DFT results

Formula  Symmetry  System  Functional  Remark  Result
La6Ge2Te3S  P-1  -  mBEEF  -  density of electronic states g(E) within roughly 0.4 eV on either side of the Fermi level 0.406 states/eV per atom
monoclinic Ca$_2$Cu$_7$Al$_3$  P2/m, monoclinic  neutral calcium vacancy, 24-atom supercell, referenced to the pure elements  DFT-LDA  doubtful: it includes the strain energy of another functional's geometry  ΔE$_f$ 3.36 eV
orthorhombic TaIrSi  Pnma, orthorhombic  -  HSE06 hybrid DFT  -  density of electronic states g(E) within roughly 0.4 eV on either side of the Fermi level 0.179 states/eV per atom
orthorhombic Cr$_2$TiO$_4$  Fddd, orthorhombic  neutral chromium antisite on the titanium site, simulation box of 28 atoms  HSE06 hybrid DFT  -  computed widest gap in the density of states around E$_F$ 2.611 eV; computed electronic gap between occupied and empty levels 2.611 eV; net magnetic moment of the simulation cell (spin only) 2 μ_B; maximum local spin moment 3.171 μ_B